Calculated properties

When trigonal Ge2Sn [P-3m1] is calculated with PET-OMAD-S (machine-learned potential), the frequency of the lowest Γ-point optical mode (negative values denote imaginary frequencies) is 38.30 cm^-1.